Calculated properties

## cubic CsTlBr₃ (Pm3̄m), fixed CsTlCl₃ cell
r²SCAN results
N(E) within ~0.2 eV of EF: 0.193 states/eV per atom

## tetragonal LiBaGaP₂ (I4̄m2)
PBE+D3 results
me*: 0.32 m_0